Calculated properties

Sb$_2$S$_3$ [C2/m], neutral S on the Sb site (3-fold site), periodic cell with 30 atoms
functional: PBE+D3(BJ)
mean radial displacement of the defect's first coordination shell (positive outward): -0.040 Å
largest displacement of a host atom: 0.377 Å